Calculated properties

amorphous InGaZnO4 (cooled at 3 K/ps), In atom (neighbours O at 2.11, 2.13, 2.17, 2.20, 2.28 and 2.44 Å; nearest metal Zn at 3.05 Å; 2.27 Å from the defect) at an O vacancy (charge +2; the missing O was bonded to 2 In and 2 Zn; nearest metals Zn at 2.1 Å, In at 2.2 Å, In at 2.3 Å, Zn at 2.5 Å and Ga at 2.7 Å) | r2SCAN (remark: such values missed their lab check, which had only other elements; a learned potential made the glass; includes a lasting rearrangement of the glass; the sign means little, as η is near 1) | ¹¹⁵In nuclear quadrupole coupling constant (C_Q): 135 MHz | η (EFG): 0.93
amorphous In-Zn oxide (In:Zn = 5:1), In atom (bonded to 5 O; 2.85 Å from the defect) at an O vacancy holding one H (charge -1; as H on metal; the missing O was bonded to 3 In; nearest metals In at 1.7 Å, In at 2.0 Å, In at 2.3 Å, In at 2.9 Å and Zn at 3.4 Å) | LAK on r²SCAN geometries (remark: such values missed their lab check, which had only other elements; a learned potential made the glass; the structure isn't a minimum in HSE06; it may ionize in a larger cell; metals trap two of the electrons, and in HSE06 such forms are almost never as stable as charge +1) | ¹¹⁵In nuclear quadrupole coupling constant (C_Q): -166 MHz